{"compound": "(01-12)-oriented InF3 surface", "system": "reaction In* + 3 F* + 3 Hdmae(g) → In vacancy + In(dmae)3(g) + 3 HF(g) (dmae = 2-dimethylaminoethoxide) at a top In atom (originally bonded to 6 F), in-plane supercell area: 1.17 nm2", "method": "RPBE//r2SCAN+rVV10", "remark": "r2SCAN+rVV10 missed its lab check on which materials etch", "overall reaction energy per atom removed [eV]": 3.94}
{"compound": "CH3CH2OH on Mo(110) with 8.0 preadsorbed Cl atoms per nm²", "system": "periodic surface cell of 1.12 square nanometres", "method": "rev-vdW-DF2", "remark": "this method missed its lab check on clean surfaces", "ΔE_ads (negative for stable adsorption) [eV]": -0.59, "coverage-induced change in adsorption energy from the clean surface (positive if weaker) [eV]": 0.33}